When Dy2FeSi2 (C2/m, no. 12) is calculated with DFT (r2SCAN), the ΔE_f is -0.71 eV atom⁻¹.
When RaMo2TeO9 (P2_1, no. 4) is calculated with DFT (r2SCAN), the volume per atom is 14.5 Å3/atom.
We ran DFT (r2SCAN) on α-dicobalt silicide and found that its incompressibility is 235 GPa.
We ran DFT (r2SCAN) on a (331) slab of TaCu3 (Fm-3m, no. 225) and found that its E_vac − E_F is 4.81 eV.
When a (120) slab of orthorhombic bismuth ferrite is calculated with r²SCAN+U, the surface formation energy is 0.75 J m-2.
We ran DFT (r2SCAN) on Pd5Au7 (C2/m, no. 12) and found that its modulus of elasticity in shear is 39 GPa and its elastic modulus (E) is 108 GPa.
When HfTiO4 (Cmmm) is calculated with DFT (r2SCAN), the volume per atom is 11.5 Å3/atom.
When chalcopyrite CuAlS2 (I-42d) is calculated with derived from the RPA on formation and cohesion (on r²SCAN's orbitals), the formation energy per sulfur atom in the random phase approximation is -2.08 eV.